Calculated properties

Within HISS, three-coordinated Si defect (2 × Si, 1 × O neighbors) near the interface of Si(001) with HfSiO4 (0.7 Å into the Si from interface 1, the upper (001) face of Si against HfSiO4, total charge 0, reaction: Si• + H2O → Si-OH + H) (remark: one path at one site in one model; the released atom ends up bonded, not free; more than one step, with one saddle converged; not checked against measurements) is found to have an E_a,rev of 1.20 eV. Within HSE06 on r²SCAN+rVV10 geometries, vacancy-compensated Sr-doped Pca2₁ HfO2, Sr on 6.25% of cation sites and vacancies on 3.12% of O sites ((001) film at 0% biaxial strain, one quasi-random Hf30Sr2O62 cell, uniform polarization reversal with the polar and spacer layers swapping roles) (remark: not checked against measurements) is found to have a ΔE_sw (switching barrier) of 67.5 meV per formula unit. An O atom (neighbours Zn at 1.93 Å (which has 4 O), In at 2.09 Å (6 O), In at 2.13 Å (5 O); 2.51 Å from the defect) at an O vacancy with one H 2.6 Å away (charge -1; as H on metal; the missing O was bonded to 2 In and 2 Zn; the metals nearest to the vacant site are Zn at 1.6 Å, In at 1.9 Å, In at 2.1 Å, Zn at 2.5 Å and Zn at 3.5 Å) in In-Ga-Zn oxide (amorphous, 2:1:1 metal atomic ratio) was studied in HSE06 ΔSCF on r²SCAN geometries (remark: not checked against measurements; a learned potential made the glass; metals trap two of the electrons, and in HSE06 such forms are almost never as stable as charge +1; without the cell's charged background, about 0.2 eV higher per unit of positive charge), where its ΔBE(O 1s) relative to the O mean in the defect-free film equals -0.67 eV. Within r²SCAN+rVV10, rutile TiO2 with 1 B for Ti and 1 Ta for Ti in 16 formula units (lowest arrangement found, stress-free, space group P1, the ideal rutile cell's axes a ≤ b) (remark: this method missed its lab check; the rutile cell can't hold a distortion that may lower it; the cell is polar, so this may be a frozen ferroelectric's response; undoped rutile TiO2 comes out much too soft) is found to have a soft-mode frequency ω_s in the a direction of 68 cm-1, a polar soft-mode frequency ω_SM along b of 75 cm-1, a soft-mode frequency ω_s in the c direction of 78 cm-1, a proportion of the ionic dielectric response along a arising from the soft phonon of 0.37, a soft-mode fraction of the ionic dielectric constant along b of 0.19 and a soft-mode share of the c-axis lattice permittivity of 0.29. The band of the O-H stretch of OH bonded to Hf (the highest in wavenumber of 3 such; one mode per cell) at the reacting site before the step Hf-O-H* + Ti(OMe)4 → Hf-O-Ti(OMe)3* + MeOH (earlier: HfCl4 binds at O-H and loses Cl as HCl, then H2O replaces the grafted group's Cl with OH, releasing HCl (three times)) on hydroxylated α-cristobalite SiO2(101) (single silanols, 4.9 OH/nm²) (1.6 nm² cell) was studied in rev-vdW-DF2 (remark: such values missed their lab check in r2SCAN+rVV10), where its wave number (harmonic) equals 3804 cm-1. La,F-codoped polar orthorhombic Hf0.5Zr0.5O2 (Pca2₁) with La on 12.5% of cation sites and F on 6.25% of anion sites (stress-free, one quasi-random Hf14Zr14La4O60F4 cell, single domain, axis 1 the long one and 3 along the polarization as counted from fluorite) was studied in PBEsol (remark: not checked against measurements), where its stiffness tensor element c44 equals 76 GPa, its stiffness tensor element c55 equals 69 GPa and its stiffness tensor element c66 equals 93 GPa. The etch step (*N)2(*NH)SiCl + H2O(g) → (*N)2(*NH)Si(OH) + HCl(g) (H2O replacing Cl) on β-Si3N4(0001) (NH2: 6.0 nm⁻², NH: 6.0 nm⁻²) (1.50 nm² cell) was studied in r²SCAN+rVV10 (remark: the saddle may be that of another motion), where its barrier ZPE correction (referenced to the adsorbed initial state) equals -0.04 eV and its vibrational zero-point correction to the saddle-point energy relative to the infinitely separated reactants equals 0.04 eV. Within r²SCAN+rVV10//rev-vdW-DF2, CH3OH adsorbed on Ir(211) precovered with 12.8 F per nm² (1.09 nm² cell) (remark: the same calculation in rev-vdW-DF2 missed its lab check on clean surfaces) is found to have an energy of adsorption (negative = exothermic) of -1.45 eV and a ΔE_ads relative to the clean surface (positive = weaker adsorption) of -0.34 eV. Within rev-vdW-DF2//r²SCAN+rVV10, the reaction GaCH3(g) → GaCH3* (adsorption of a growth species) on adsorbate-free AlAs(001)-c(4×4)β (1.28 nm² cell) (remark: not checked against measurements; a bond of the slab itself opens) is found to have an adsorption energy (negative if bound) of -1.74 eV. Within r²SCAN on r²SCAN+rVV10 geometries, the reaction Zn-O + H2S → Zn-SH + H-O of one molecule with one Zn-O bond in InGaZnO4 (amorphous) (at one 1.97 Å bond picked for a low transition state and for a low product, with the attacked Zn bonded to 4 O, and the leaving O to 2 Zn and 2 In at angles of 84°, 113° and 166° to the bond) (remark: barely checked against measurements; a learned potential made the glass; other bonds change too; probably about 0.2 eV too low, to judge by coupled cluster on molecules; the search is unsure in glasses with a metal; includes the molecule's move from another atom, where it may react more easily; the attacked bond doesn't fully break) is found to have a barrier height from the molecule's lowest-energy configuration adjacent to the bond of 0.18 eV. Ti on Hf's site next to Zr on Hf's site in monoclinic HfO2 (P21/c) (charge -2, spin 1, about C1 symmetry, nucleus: Zr with 7 O at 1.96 to 2.31 Å, part of the defect, 3.91 Å from the atom with the most spin) was studied in HSE06 (remark: hardly checked against measurements for such a metal; the isotropic part is numerically unsure by about 3 MHz; the isotropic part lacks core polarization), where its smallest-magnitude principal value of the ⁹¹Zr hyperfine tensor equals 1.10 MHz, its ⁹¹Zr principal hyperfine coupling constant of intermediate magnitude equals 1.34 MHz and its ⁹¹Zr hyperfine interaction tensor eigenvalue of greatest magnitude equals 2.48 MHz. the reaction SiH2I2* → SiHI2* + H* on Si-terminated CoSi2(111) precovered with 9.0 Cl per nm² (1.12 nm² cell) was studied in harmonic transition-state theory on r²SCAN+rVV10//rev-vdW-DF2 (remark: the same calculation in rev-vdW-DF2 missed its lab check on clean surfaces' barriers; the surface itself rearranges; the layer rearranges into a higher form than its reference, and a lower one may exist; may include a further rebuilding of the surface), where its log10 of the forward rate constant in s⁻¹ at 200 °C equals -15.1, its log10 of the forward rate constant in s⁻¹ at 300 °C equals -10.2, its log10 of the forward rate constant in s⁻¹ at 400 °C equals -6.7, its log10 of the backward rate constant in site⁻¹ s⁻¹ at 300 °C and unit coverages equals -3.2 and its log10(s_r) at 300 °C, with s_r the reactive sticking coefficient without blocking by the layer equals -23.9.